Simulation summary

formula	space group	system	method	result
Tl₂GeO₃	Cmce	-	r2SCAN meta-GGA	formation energy -1.3 eV/atom
Tl4ZrTe4	R-3	(11-20) surface	r²SCAN+rVV10	surface energy 0.2 J/m2